Calculated properties

crystal & space group & system & method & remark & result \\
\hline
monoclinic HfO$_{2}$($\bar{1}$11), starting from the bare surface, with 2 Cl put in place of O at 0.8 per nm² & - & recoil ejection of HfCl from the surface, outward normal kick, whole HfCl moiety with shared ligands, anchored by 5 Hf-O, 1 Hf-Cl and 1 Cl-Hf bonds, Hf 1.77 Å below the highest atom, 1.31 nm² cell, 0 K & r2SCAN+rVV10 on r2SCAN geometries & not checked against measurements & energy required to fully detach neutral HfCl without re-optimisation of either fragment 21.90 eV \\
regular In-O bond near the interface of Al2O3 on In-terminated InP(001) & - & 0.5 Å into the amorphous Al2O3 from interface 1, the upper cation-terminated (001) face of InP against Al2O3, total charge 0, reaction: In-O + H2 → In-H + H-O & RPBE & one path at one site in one model; the bonds that change differ from those named; may include a change elsewhere in the stack; not checked against measurements & forward activation energy 0.24 eV \\
amorphous InGaZnO_x (In/Ga/Zn molar ratio 1/4/1) & - & Ga atom (bonded to 5 O; 3.58 Å from the defect) at interstitial H (charge +1; as a hydroxyl; nearest metals Zn at 2.4 Å, Ga at 2.6 Å, In at 2.7 Å, Ga at 2.9 Å and Ga at 3.3 Å) & r²SCAN & not checked against measurements; a learned potential made the glass; without the cell's charged background, about 0.2 eV higher per unit of positive charge; with the core hole its sign may differ & Ga 1s BE shift (initial state only) vs. mean Ga BE of the defect-free film -0.02 eV; ΔE$_{B}$(Ga 1s, initial state) with respect to the same site in the defect-free cell -0.04 eV \\
GaN (gallium mononitride) & - & complex formed by an Al substitutional on Ga and a Cd substitutional on Ga, charge 0, spin 1/2, about Cs symmetry, nucleus: Al with 4 N at 1.85 to 1.91 Å, part of the defect, 3.38 Å from the atom with the most spin & r2SCAN on HSE06 geometries & the isotropic part lacks core polarization & a$_{iso}$(²⁷Al) -2.36 MHz; ²⁷Al anisotropic hyperfine constant b (A∥ = a + 2b) -0.28 MHz \\
MgZn$_{3}$Se$_{4}$ & P$\bar{4}$3m, cubic & Sb substitutional on Se, atomically ordered alloy & G₀W₀@r2SCAN + r2SCAN relaxation energies & a charge may not be stable; an unsure finite-size correction; the host's gap may be too narrow; not converged with the cell's size; not checked against measurements & E(4+/3+) - E$_{VBM}$ 0.05 eV \\
AlN (aluminium nitride) & - & complex formed by a B substitutional on Al and the N self-interstitial, charge 0, spin 1/2, about Cs symmetry, nucleus: Al with 5 N at 1.92 to 2.07 Å, 2.07 Å from the atom with the most spin & r2SCAN on HSE06 geometries & the isotropic part lacks core polarization & a$_{iso}$(²⁷Al) -10.9 MHz; ²⁷Al anisotropic hyperfine constant b (A∥ = a + 2b) 0.47 MHz \\
regular Si-Si bond with added S near the interface of SiO$_{2}$ on Si$_{0.5}$Ge$_{0.5}$(001) strained to Si & - & in the Si$_{0.5}$Ge$_{0.5}$, 1.6 Å away from interface 1 & r²SCAN & one site in one model; shallow levels aren't counted & charge state stable throughout the band gap of Si$_{0.5}$Ge$_{0.5}$ 0.00 e \\
NiSi(010) surface step CH$_{3}$CH$_{2}$CH$_{3}$(ad) → CH$_{3}$CHCH$_{3}$(ad) + H(ad) (Ni/Si-terminated, cell edges b < a < c) & - & - & RPBE//rev-vdW-DF2 & not checked against measurements & reaction energy for separately adsorbed reactants and products -0.14 eV \\
H/Si(100)-(2×1) at 1 ML coverage (one H on each dimerized Si) & - & band of the symmetric N-C stretch of CH2 bonded to C and N (mixed with the antisymmetric Hf-N stretch of N bonded to two C and Hf; skeletal bend at N bonded to two C and Hf; the lower in wavenumber of 2 such; one mode per cell) at the reacting site after the step Si-H* + Hf(NEt2)4 → Si-Hf(NEt2)3* + HNEt2, slab model with a cell area of 1.2 nm² & PBEsol & not checked against measurements; the product may have lower forms & IR intensity per cell from the dynamic dipole normal to the surface 1.3 km/mol \\
hydroxylated anatase TiO2(001), with 4.7 terminal OH per nm² & - & C atom (in C7H18NSi, which has no bond to the surface; bonded to 2 H, N and C; one of 2 alike) of reacted trimethyl(pyrrolidino)silane (turned into C7H18NSi (with H from the slab, with no bond to the surface)), coverage 0.78 per nm² & HSE06 ΔSCF on r2SCAN+rVV10 geometries & not checked against measurements; the real surface's full reconstruction is left out; other products may be lower & core-level C 1s binding-energy shift (relative to C bonded to 2 H, N and C in gaseous SiMe3(NC4H8)) 1.04 eV \\
formation of RuHCl(PF$_{3}$)$_{4}$ from Ru(PF$_{3}$)$_{4}$ and HCl by gas-phase oxidative addition & - & - & ωB97X-D3(BJ) & - & q$_{Hirshfeld}$(Ru) in the product 0.01 e \\
alpha-aluminum(III) oxide & - & Cu interstitial, net spin moment: 0 μB for charge +1, 1 μB for charge 0 & HISS & one charge is never the lowest (negative U); such values missed their lab check & vertical absorption energy for exciting an electron from the defect at charge 0 to the conduction band 3.12 eV; vertical photoluminescence energy for hole capture at charge 0 6.33 eV \\
first transition state in the aqueous cleavage of the Si-O bond of Si(CH3)(OH)2-OSiH3 (a cluster model of a low-k organosilicate) by acid hydrolysis with H3O⁺ & - & 1 further explicit water, etchant at 1 mol/L, associative path; at this point: Si-O forms and H transfer & B3LYP-D4/C-PCM & - & r(Si–O_leaving) 1.795 Å; magnitude of the imaginary frequency ν‡ 134 cm⁻¹; r(Si–O, forming) 2.309 Å; forming bond–leaving group bond angle 172 deg \\
C-type yttrium sesquioxide & - & Fe substitutional on Y, charge -2, spin 3/2, on the Y site with 6 O at a mean 2.28 Å, about C1 symmetry, nucleus: Y with 6 O at 2.25 to 2.36 Å, 3.2 Å from the atom with the most spin, mean of 2 alike & PBEsol on HSE06 geometries & - & Voronoi atomic spin population ρ -0.044 electrons \\
an extra Au atom in hydrogenated amorphous silicon carbonitride (SiCN:H) with 39% H & - & mean over cells' lowest sites & r2SCAN+rVV10 on r2SCAN geometries & not checked against measurements; the glass is a bond-switching model; charge or spin leaves the guest in some cells; a charge between them is left out, as it didn't stay on the guest; inside a band & E(3+/+) - E$_{VBM}$ -0.55 eV \\
4H-carborundum & - & complex formed by a B substitutional on Si and a Be substitutional on Si, 4H structure, charge state -1, at the silicon site coordinated by 4 carbon atoms at 1.89 to 1.90 Å & r²SCAN & such values missed their lab check & initial-state C 1s BE shift vs. pristine bulk (one atom, 1.4 Å from defect center) 1.09 eV; initial-state C 1s BE shift vs. pristine bulk (one atom at 2.3 Å from the defect center, lower-valued of 2 distinct environments there) -1.05 eV; initial-state C 1s core-level binding energy shift relative to the pristine crystal for an atom 2.3 Å from the defect center (higher value of 2 inequivalent site types at that distance) -0.99 eV; initial-state C 1s BE shift vs. the perfect crystal (avg. of 2 atoms, 2.4 Å from defect center) -0.42 eV; initial-state Si 2p BE shift vs. pristine bulk (one atom, 2.5 Å from defect center) -0.61 eV; initial-state Si 2p BE shift vs. pristine bulk (one atom, 2.6 Å from defect center) -0.54 eV \\
the reaction Ir(cod)(Cp)* → Ir(cyclo[CCH2CH2CHCHCH2CH2CH])(Cp)* + H* on Ir(211) precovered with 1.6 (Cp) per nm² & - & 1.82 nm² cell, cod: 1,5-cyclooctadiene & optB88-vdW//rev-vdW-DF2 & the same calculation in rev-vdW-DF2 missed its lab check on clean surfaces' barriers; an adsorbate's ring lies on the surface, and has nearly left its metal; the barrier may be far too high, as the path may not begin at the reactant's lowest pose & forward barrier E$_{a}$,fwd, referenced to the adsorbed reactant 0.92 eV \\
atomic F overlayer on the Si-terminated (011) facet of PtSi & - & lattice parameters b < a < c, 5.1 F atoms per nm² & r2SCAN+rVV10 on rescaled rev-vdW-DF2 geometries & the same calculation in rev-vdW-DF2 missed its lab check on pure metals & mean adsorption energy per adsorbed F atom with respect to gaseous HF minus 0.5 H$_{2}$, negative = exothermic -2.05 eV \\
pristine Rh(111) & - & band of the C-H stretch of CH bonded to two C and Rh (the lower in wavenumber of 2 such; one mode per cell) at the reacting site after the step RuCp2 → Ru(C5H5)* + C5H5*, slab model with a cell area of 1.0 nm² & PBEsol & the product may have lower forms & average length of the bonds undergoing the stretching vibration 1.099 Å \\
free-standing (011) slab of polar orthorhombic (Pca21) ZrO$_{2}$ with 8 cation layers & - & polar axis along c, 3 H$_{2}$O adsorbed on each surface and 1 H⁺ transferred from the positive to the negative surface per 38 Å² cell & r2SCAN+rVV10 & not checked against measurements & mean d(M–O_2c) at the P⁺ surface 2.01 Å; mean net Bader charge of O coordinated to 2 metal atoms at the positive polar face -1.28 e \\
pristine (110) face of RuAl & - & ordered monolayer of the sulfonic acid C10H5F17O3S (R-SO3H → RSO3* + ½ H2, R = 1H,1H,2H,2H-perfluorodecyl), 2.66 molecules per square nanometre, with 1 in the computational cell & r2SCAN+rVV10 on rev-vdW-DF2 geometries & not checked against measurements; r2SCAN+rVV10's magnetism here may be an artefact & monolayer formation energy per molecule from the uncoated substrate and the vapor (negative values favorable) -2.61 eV; bare-substrate work function 4.81 eV \\
CCHCHCHCC adsorbed on Pt(111) & - & - & optB88-vdW//rev-vdW-DF2 & the same calculation in rev-vdW-DF2 missed its lab check & formation energy relative to CH$_{4}$(g) and H$_{2}$(g) 6.96 eV \\
an O vacancy with added 2 H near the interface of monoclinic HfO2(001) on amorphous SiO2 & - & 0.2 Å into the monoclinic HfO2 from interface 1 & HSE06 & one site in one model; this method missed its lab check & 177Hf isotropic hyperfine interaction at the main spin-bearing atom, charge state +1 144.3 MHz \\
intergranular diffusion of Co in fcc Cu along the (321)[$\bar{1}$11] symmetric tilt CSL boundary (Σ7) & - & - & PBEsol & the same calculation in r2SCAN missed its lab check & migration energy of the Co–vacancy pair on Cu sites along [$\bar{1}$11] 0.88 eV; migration energy of the Co–vacancy pair on Cu sites along [1$\bar{4}$5] 0.88 eV; migration energy of the Co interstitial or interstitialcy along [$\bar{1}$11] 0.89 eV; migration energy of the Co interstitial or interstitialcy along [1$\bar{4}$5] 0.89 eV \\